Compound & Space group & Functional & Result \\
\hline
C$_{12}$H$_9$BrCl$_3$NO & P-1 & r2SCAN+rVV10 & mean Bader effective charge Q$_B$ of C 0.10 e; mean Bader effective charge Q$_B$ of H 0.22 e; mean Bader effective charge Q$_B$ of O -1.23 e; mean Bader effective charge Q$_B$ of N -1.21 e; mean Bader effective charge Q$_B$ of Br -0.12 e; mean Bader effective charge Q$_B$ of Cl -0.22 e \\
Y$_2$TiIr$_3$Si$_4$ & P-4m2 & DFT-r2SCAN & mean Bader effective charge Q$_B$ of Y 1.79 e; mean Bader effective charge Q$_B$ of Ti 1.32 e; mean Bader effective charge Q$_B$ of Ir -2.30 e; mean Bader effective charge Q$_B$ of Si 0.50 e \\
BiScV2O8 & P-3m1 & DFT-r2SCAN & mean Bader effective charge Q$_B$ of Bi 2.09 e; mean Bader effective charge Q$_B$ of Sc 2.17 e; mean Bader effective charge Q$_B$ of V 2.27 e; mean Bader effective charge Q$_B$ of O -1.10 e \\
monoclinic Li$_3$V$_2$(PO$_4$)$_3$ & - & r2SCAN+U & mean Bader effective charge Q$_B$ of Li 0.91 e; mean Bader effective charge Q$_B$ of V 2.07 e; mean Bader effective charge Q$_B$ of P 3.90 e; mean Bader effective charge Q$_B$ of O -1.55 e \\
Cu$_2$Fe$_3$P$_6$TeO$_{24}$ & P1 & r2SCAN+U & mean Bader effective charge Q$_B$ of Cu 1.02 e; mean Bader effective charge Q$_B$ of Fe 2.09 e; mean Bader effective charge Q$_B$ of P 3.89 e; mean Bader effective charge Q$_B$ of Te 3.61 e; mean Bader effective charge Q$_B$ of O -1.47 e \\
Ag$_3$MoO$_3$F$_3$ & R3 & DFT-r2SCAN & mean Bader effective charge Q$_B$ of Ag 0.79 e; mean Bader effective charge Q$_B$ of Mo 2.83 e; mean Bader effective charge Q$_B$ of O -0.99 e; mean Bader effective charge Q$_B$ of F -0.75 e \\
Ni$_2$TiO$_4$ (nickel orthotitanate) & Fd-3m & r2SCAN+U & mean Bader effective charge Q$_B$ of Ni 1.35 e; mean Bader effective charge Q$_B$ of Ti 2.27 e; mean Bader effective charge Q$_B$ of O -1.25 e \\
BaRhPuS$_3$ & Cmcm & DFT-r2SCAN & mean Bader effective charge Q$_B$ of Ba 1.45 e; mean Bader effective charge Q$_B$ of Rh 0.00 e; mean Bader effective charge Q$_B$ of Pu 1.77 e; mean Bader effective charge Q$_B$ of S -1.08 e \\
NaCdGe & Imm2 & DFT-r2SCAN & mean Bader effective charge Q$_B$ of Na 0.82 e; mean Bader effective charge Q$_B$ of Cd -0.14 e; mean Bader effective charge Q$_B$ of Ge -0.68 e \\
MgCo$_4$(P$_2$O$_7$)$_4$ & P1 & r2SCAN+U & mean Bader effective charge Q$_B$ of Mg 1.79 e; mean Bader effective charge Q$_B$ of Co 1.88 e; mean Bader effective charge Q$_B$ of P 3.88 e; mean Bader effective charge Q$_B$ of O -1.44 e \\
C$_6$H$_{16}$GeI$_2$P$_2$ & P-1 & r2SCAN+rVV10 & mean Bader effective charge Q$_B$ of Ge 0.62 e; mean Bader effective charge Q$_B$ of C -0.69 e; mean Bader effective charge Q$_B$ of P 1.76 e; mean Bader effective charge Q$_B$ of H 0.07 e; mean Bader effective charge Q$_B$ of I -0.58 e \\
K$_2$RhS$_2$ & Immm & DFT-r2SCAN & mean Bader effective charge Q$_B$ of K 0.80 e; mean Bader effective charge Q$_B$ of Rh 0.24 e; mean Bader effective charge Q$_B$ of S -0.91 e \\